Simulation summary

Calculations on terbium manganese silicide (TbMn2Si2) (space group I4/mmm) with PBE (remark: 4f moments left out) yield a magnetic moment of 0.00 μB per atom. Measurements on it find a saturation moment per atom of 1.12 μB (ThCr2Si2 type, powder, 4.2 K, at 20 kOe, Faraday method).
With r²SCAN, we obtain for BaAu2Se2 (space group C2/m) a formation energy of -0.98 eV per atom.